DFT-HSE06 gives CaLa2O2 in I4/mmm a calculated band gap of 0.00 eV.
DFT-r2SCAN predicts that TiNb3Mn8 in Cm has a bulk modulus of 96 GPa.